First-principles data

Calculations on a (110) slab of intermetallic SrHg (Pm3̄m, No. 221) (8.5-Å-thick slab) with GGA-PBEsol yield a D(E) averaged from about 0.2 eV below to about 0.2 eV above E_F of 0.894 states/eV per atom.

With r2SCAN+rVV10, we obtain for a (010) slab of TiAlAs (titanium aluminum arsenide) (Fdd2, No. 43) (8.9-Å-thick slab) a D(E) averaged from about 0.2 eV below to about 0.2 eV above E_F of 0.734 states/eV per atom.